- BeZnS<sub>2</sub> (#160), +1% biaxial strain in the (0001) plane: PBE+U hole effective mass (harmonic mean over directions) 0.484 m_0, strain energy per atom 1.596 meV per atom, mean in-plane stress σ<sub>∥</sub> (positive = tensile) 1.623 GPa
- Li<sub>2</sub>CdSiSe<sub>4</sub> (#82): GLLB-SC (remark: doubtful) hole effective mass (harmonic mean over directions) 1.014 m_0